Compound  Space group  System  measured  Functional  Remark  Workfunction [eV]
W(110) with Ta in a quarter of its top layer  -  -  -  r2SCAN+rVV10  the added element's arrangement is assumed  4.93
CuAl  C2/m, #12  (001) slab, outer planes as cut: Cu/Cu/Al/AlCu at depths of 0.0/0.1/1.3/1.4 Å, axes: 12.1 × 4.1 × 6.9 Å  -  optB88-vdW//rev-vdW-DF2  not checked against measurements  4.92
Mo  Im-3m, #229  (100) slab, unreconstructed  work function = 4.3 eV (bcc, (100) face, field emission)  r2SCAN+rVV10 on rescaled PBEsol geometries  not checked against measurements  3.92
Mo3Al  Pm-3n  (211) surface, outer planes as cut: Mo2/Mo2/Al2Mo2/Mo2 at depths of 0.0/1.0/1.5/2.0 Å  -  RPBE//rev-vdW-DF2  not checked against measurements  3.60